Computed values

## Hf2Ge (I4/mcm), +1.6% biaxial strain in the (110) plane
PBEsol results
atomic volume: 19 Å3/atom

## B2 CaO, at 4 GPa
r²SCAN results
me*: 0.60 m_e
experiment: CaO (phase not stated) at ambient pressure: electron mass = 0.5 m_e (700 K, Hall mobility)

## Cd5ZnSSe5 (P3m1, trigonal)
HSE06 results
ΔHf: -0.7 eV atom⁻¹

## C7H7ClN2S (P-1, triclinic), at 2 GPa
r2SCAN+D4 results
remark: doubtful
directionally averaged hole effective mass (harmonic mean): 2.574 m_e

## PtAgCu2 (Pmm2, orthorhombic)
PBEsol results
ΔHf: 0.0 eV atom⁻¹

## PbCd4S5 (Imm2, orthorhombic)
LDA results
directionally averaged hole effective mass (harmonic mean): 2.343 m_e

## WTiCrC3 (P-6m2, hexagonal), P-6m2 order with 14% unlike pairs
PBEsol results
bulk modulus K: 320 GPa

## Zn2MoO4 (C2/c, monoclinic)
PBEsol results
remark: doubtful: the cell may not be fully relaxed
me*: 0.44 m_e